{"formula": "Ga6NP4As", "sg": "P3m1", "xc": "GFN1-xTB (tight binding)", "lowest zone-center optical phonon frequency (negative if imaginary) [cm⁻¹]": 39.46}
{"formula": "Mo5Nb", "sg": "P-3m1", "xc": "DFT (PBEsol)", "lowest zone-center optical phonon frequency (negative if imaginary) [cm⁻¹]": 194.5}
{"formula": "FeCr3S4", "sg": "I-42m", "xc": "DFT (PBEsol)", "remark": "doubtful", "lowest zone-center optical phonon frequency (negative if imaginary) [cm⁻¹]": -80.99}
{"formula": "Zn6S2SeTe3", "sg": "P3m1", "xc": "Stillinger-Weber (force field)", "lowest zone-center optical phonon frequency (negative if imaginary) [cm⁻¹]": 35.76}
{"formula": "AlGeP", "sg": "P3m1", "xc": "PET-OMat-S (machine-learned potential)", "lowest zone-center optical phonon frequency (negative if imaginary) [cm⁻¹]": 71.10}
{"formula": "GaCo2Fe2", "sg": "R-3m", "xc": "DFT (LDA)", "lowest zone-center optical phonon frequency (negative if imaginary) [cm⁻¹]": 200.8}
{"formula": "Pt2FeCo", "sg": "Imm2", "xc": "DFT (PBEsol)", "lowest zone-center optical phonon frequency (negative if imaginary) [cm⁻¹]": -62.26}
{"formula": "LuLi3As2", "sg": "P-3m1", "xc": "DFT (PBEsol)", "lowest zone-center optical phonon frequency (negative if imaginary) [cm⁻¹]": 111.7}
{"formula": "Mn2Cu9Sb", "sg": "P4/mmm", "xc": "SevenNet-0 (machine-learned potential)", "lowest zone-center optical phonon frequency (negative if imaginary) [cm⁻¹]": 55.11}
{"formula": "Rb3K2AgSb2", "sg": "R-3m", "xc": "PET-OMAD-S (machine-learned potential)", "lowest zone-center optical phonon frequency (negative if imaginary) [cm⁻¹]": 35.16}
{"formula": "Ni4HfScSi2", "sg": "Amm2", "xc": "SevenNet-0 (machine-learned potential)", "lowest zone-center optical phonon frequency (negative if imaginary) [cm⁻¹]": 61.91}
{"formula": "Mg2Cr4CAs", "sg": "P-3m1", "xc": "PET-OMat-S (machine-learned potential)", "lowest zone-center optical phonon frequency (negative if imaginary) [cm⁻¹]": 59.04}
{"formula": "Ag3PS4 (silver orthothiophosphate)", "sg": "P-43m", "xc": "vdW-DF-cx", "lowest zone-center optical phonon frequency (negative if imaginary) [cm⁻¹]": -28.75}
{"formula": "VAg3NaTe4", "sg": "P-43m", "xc": "SevenNet-l3i5 (machine-learned potential)", "lowest zone-center optical phonon frequency (negative if imaginary) [cm⁻¹]": -28.03}
{"formula": "Al3In3As2Sb4", "sg": "P3m1", "xc": "DFT (PBEsol)", "lowest zone-center optical phonon frequency (negative if imaginary) [cm⁻¹]": 23.30}
{"formula": "LiLaS2", "sg": "R-3m", "xc": "MACE-MPA-0+D3(BJ) (machine-learned potential)", "lowest zone-center optical phonon frequency (negative if imaginary) [cm⁻¹]": 140.3}
{"formula": "Pd5Fe3", "sg": "P4/mmm", "xc": "MEAM (force field)", "lowest zone-center optical phonon frequency (negative if imaginary) [cm⁻¹]": 43.10}
{"formula": "MgSc2Fe", "sg": "P4/mmm", "case": "+2% biaxial strain in the (001) plane, other dimensions held", "xc": "hybrid DFT (HSE06)", "lowest zone-center optical phonon frequency (negative if imaginary) [cm⁻¹]": 156.2}
{"formula": "LiBaSi", "sg": "P6_3/mmc", "xc": "MACE-MPA-0 (machine-learned potential)", "lowest zone-center optical phonon frequency (negative if imaginary) [cm⁻¹]": 63.75}
{"formula": "Zr4N2O5", "sg": "I4cm", "case": "-2% (110) biaxial strain", "xc": "DFT (r2SCAN)", "lowest zone-center optical phonon frequency (negative if imaginary) [cm⁻¹]": 133.2, "mean electronic dielectric constant ε∞": 5.978, "zero-frequency electronic refractive index (directional average)": 2.445}
{"formula": "FeMoSe4", "sg": "P2/c", "xc": "DFT (PBEsol)", "lowest zone-center optical phonon frequency (negative if imaginary) [cm⁻¹]": 103.8}
{"formula": "SrSbO3", "sg": "C2/m", "xc": "DFT (r2SCAN)", "lowest zone-center optical phonon frequency (negative if imaginary) [cm⁻¹]": 73.32}
{"formula": "GaIn3Mg2O8", "sg": "R-3m", "xc": "SevenNet-0 (machine-learned potential)", "lowest zone-center optical phonon frequency (negative if imaginary) [cm⁻¹]": 76.20}
{"formula": "La2Mn2CGe2", "sg": "C2/m", "xc": "PET-OMat-S (machine-learned potential)", "lowest zone-center optical phonon frequency (negative if imaginary) [cm⁻¹]": 88.15}
{"formula": "Zr2HfN", "sg": "Cmc2_1", "xc": "PET-OMat-S (machine-learned potential)", "lowest zone-center optical phonon frequency (negative if imaginary) [cm⁻¹]": 73.42}
{"formula": "Ag5SbS4", "sg": "C2/m", "xc": "PET-MAD-S 1.6 (machine-learned potential)", "lowest zone-center optical phonon frequency (negative if imaginary) [cm⁻¹]": -68.49}
{"formula": "Cr3Sn2Se8", "sg": "C2/m", "xc": "MACE-MPA-0 (machine-learned potential)", "lowest zone-center optical phonon frequency (negative if imaginary) [cm⁻¹]": 48.31}
{"formula": "Au5La", "sg": "F-43m", "xc": "SevenNet-0 (machine-learned potential)", "lowest zone-center optical phonon frequency (negative if imaginary) [cm⁻¹]": 11.00}
{"formula": "K2LaRuO6", "sg": "Fm-3m", "xc": "BEEF-vdW", "lowest zone-center optical phonon frequency (negative if imaginary) [cm⁻¹]": 59.36}
{"formula": "Pb2MnWO6 (lead manganese tungstate)", "sg": "C2/m", "xc": "CHGNet 0.3.0 (machine-learned potential)", "lowest zone-center optical phonon frequency (negative if imaginary) [cm⁻¹]": -98.40}
{"formula": "Mg2ZrAg", "sg": "I4/mmm", "xc": "EAM (force field)", "lowest zone-center optical phonon frequency (negative if imaginary) [cm⁻¹]": 72.66}
{"formula": "Zn4SSeTe2", "sg": "P-4m2", "xc": "DFT (PBEsol)", "lowest zone-center optical phonon frequency (negative if imaginary) [cm⁻¹]": 49.34}